Computed values

At the r²SCAN+rVV10//rev-vdW-DF2 level, the reaction Ru(Me-amd)2(CO)2* → Ru(Me-amd)2(CO)* + CO* on Ru(0001) precovered with 12.6 Si per nm² (1.59 nm² cell, Me-amd: N,N'-dimethylacetamidinate) (remark: the same calculation in rev-vdW-DF2 missed its lab check on clean surfaces' barriers; the layer has a lower arrangement that the search missed; the surface itself rearranges; the layer rearranges into a lower form than its reference; the search may have missed a lower arrangement of the layer; the clean surface was searched harder than the layer; DFT didn't follow the whole path; it binds differently on the clean surface) shows a ΔEa,app (covered − clean), with gas-phase reference states of 4.40 eV.